Calculated properties

## Mn substituting for Al at the Σ3 (112)[1-10] symmetric tilt grain boundary of L1₂ Al3Sc, GB solute coverage = 1.22 atoms nm⁻²
DFT (LDA) results
magnetic moment at the Mn solute site: 3.11 μ_B